Calculated properties

## C10H9AgF3N3O3S (space group P-1, no. 2)
r2SCAN+rVV10 results
CBM effective mass: 4.40 mₑ

## S5SeSr6 (space group C2/m, no. 12)
r2SCAN+rVV10 results
CBM effective mass: 0.41 mₑ

## O4TiV (space group C2/m, no. 12)
r2SCAN+U results
CBM effective mass: 10.00 mₑ

## Li2O12P3V2 (space group P2_1/c, no. 14)
r2SCAN+U results
CBM effective mass: 18.00 mₑ

## Br6CsSrU (space group P-31c, no. 163)
r2SCAN+U results
CBM effective mass: 16.00 mₑ

## AgRhS4Sn (space group Imma, no. 74)
r²SCAN results
CBM effective mass: 0.37 mₑ

## C12H16I3KMnO15 (space group P1, no. 1)
r2SCAN+U+rVV10 results
CBM effective mass: 14.00 mₑ

## Ba2HOBr (space group P3m1)
r2SCAN+rVV10 results
CBM effective mass: 1.90 mₑ

## CaO4Rb6 (space group P6_3mc, no. 186)
r²SCAN results
CBM effective mass: 0.55 mₑ

## CKN5O2 (space group P2_1/c, no. 14)
r²SCAN results
CBM effective mass: 17.00 mₑ

## BiCr2O8Ta (space group Cmmm, no. 65)
r2SCAN+U results
CBM effective mass: 0.63 mₑ

## Cs2LiNp3O12 (space group R-3m, no. 166)
r²SCAN results
CBM effective mass: 42.00 mₑ

## RbGa3Br8 (space group C2/m)
r2SCAN+rVV10 results
CBM effective mass: 1.40 mₑ

## Cs2TbYS4 (space group P-3m1)
r2SCAN+rVV10 results
CBM effective mass: 0.50 mₑ

## CaSc2Se4 (space group Cmcm, no. 63)
r²SCAN results
CBM effective mass: 0.64 mₑ

## Ag2Bi2NpS6 (space group C2/m, no. 12)
r2SCAN+rVV10 results
CBM effective mass: 6.80 mₑ